{"compound": "Li2Lu3P4", "space_group": "R-3m", "method": "r²SCAN+rVV10", "energy of formation [eV/atom]": -1.37}